DFT results

HSE06 predicts that Hf2NbV5S12 (space group P1) (+3.6% biaxial strain in the (001) plane) has a distance from Nb to its farthest first-shell neighbor of 2.911 Å and a strain along the (001) plane normal of -1.529 %.
r2SCAN gives NbAuLi (space group Cmme) (P = 12 GPa) a distance from Nb to its farthest first-shell neighbor of 2.982 Å and a relative volume change of -14.27 %.
r2SCAN+D3(BJ) predicts that PdNb2S4Se2 (space group C2/m) (ε_[010] = +1%, uniaxial) has a distance from Nb to its farthest first-shell neighbor of 2.627 Å and a mean ε_trans of -0.187 %.
r2SCAN+D3(BJ) predicts that NbS2F2 (space group P-1) has a distance from Nb to its farthest first-shell neighbor of 2.145 Å.